RPBE//r2SCAN+rVV10 gives the etch step CF3I(g) → CF2 (on 1 N) + F (on 1 Si) + I (on 1 Si) (CF3I breaking its C-I bond) on pristine β-Si3N4(0001) (simulation cell of 1.50 nm²) (remark: not checked against measurements; the surface is metastable, as it has a lower form) a barrier height ΔE‡ above the adsorbed pre-reaction complex of 1.52 eV, a transition-state energy minus the sum of the isolated reactant energies of 1.10 eV and a backward barrier of 4.62 eV. r2SCAN+rVV10 predicts that the reaction O-H* + HfCp2Me2 → O-Hf(C5H5)Me2* + CpH (HfCp2Me2 = bis(cyclopentadienyl)dimethylhafnium) on amorphous Ta2O5 with 4.7 OH/nm² (A = 1.27 nm² per cell) (remark: this method missed its lab check on barriers; one patch of a glass that a learned potential made; the slab has a lower form) has a barrier height measured from the adsorbed state of 1.42 eV and a transition-state level, with the zero of energy at the separated reactants of 0.03 eV. ωB97M-V//r2SCAN+rVV10 gives the reaction Ru(PhEt)(Et-chd·H)* + H2 → Ru(Et-chd·H)(H2)* + PhEt on amorphous SiO2 with 4.1 OH per nm², carrying the product of O-H* + Ru(PhEt)(Et-chd) → O-Ru(PhEt)(Et-chd·H)* (1.45 nm² cell) (remark: not checked against measurements; a lower path may exist; from a constrained structure, not a true saddle; one patch of a glass that a learned potential made; the precursor's own reaction is doubtful; the slab has a lower form) a barrier height measured from the adsorbed state of 2.04 eV and a transition-state level, with the zero of energy at the separated reactants of 1.95 eV. HSE06-D3(BJ)//r2SCAN+rVV10 gives the reaction MoO2Cl* → MoO2* + Cl* (further dissociation; following MoO2Cl2 → MoO2Cl* + Cl*; the grafted Mo is bonded to three Ge of the surface) on bare Ge(100), with buckled dimers (p(2×2)) (1.28 nm² cell) (remark: not checked against measurements; a lower path may exist) an activation energy of 1.17 eV and a reverse activation barrier Ea(rev) of 0.84 eV. RPBE//r2SCAN+rVV10 gives the reaction I* + H* → HI(g) (recombinative desorption) at the two atoms of one dimer (Si-I and Si-H) on Si(001)-(2×1), bare except at the reaction site (A = 2.36 nm² per surface cell) (remark: r2SCAN+rVV10 missed its lab check on barriers; no saddle was found) an activation energy of 2.35 eV. r2SCAN+rVV10 gives the reaction Si-C + NH3 → Si-NH2 + H-C of one molecule with one Si-C bond in organosilicate glass (SiCOH) with CH2 as a quarter of its bridges (modelled as Si32C16O48H32) (at the bond with the lowest transition state found) (remark: barely checked against measurements; the glass is a bond-switching model; probably about 0.2 eV too low, to judge by coupled cluster on molecules) a transition-state energy above the molecule's lowest state beside the bond of 0.75 eV. rev-vdW-DF2//r2SCAN+rVV10 gives the reaction O-H* + SiH(NMe2)3 → O-SiH(NMe2)2* + HNMe2 (first ligand exchange) on hydroxylated monoclinic ZrO2(-111) surface with a bridging OH density of 4.5 nm⁻² (A = 1.33 nm² per surface cell) (remark: r2SCAN+rVV10 missed its lab check on barriers; a more strongly bound state lies off this path) a ΔE‡ (from the adsorbed state) of 0.57 eV. optB88-vdW//r2SCAN+rVV10 predicts that the reaction O-H* + MoOCl4 → O-MoCl4(OH)* on O-terminated TiN(111) with 1 ML O on the sites of the next N layer and H on 1/3 of the O atoms (A = 0.93 nm² per cell) (remark: r2SCAN+rVV10 missed its lab check on barriers; includes a rearrangement of the surface) has a barrier height measured from the adsorbed state of 0.56 eV.